First-principles data

With hybrid DFT (HSE06), we obtain for a neutral Ge interstitial in Sn2Si6C7Ge [R3m] (48-atom cell, from the pure elements) (remark: doubtful: it includes the strain energy of another functional's geometry) an E_f of 2.27 eV.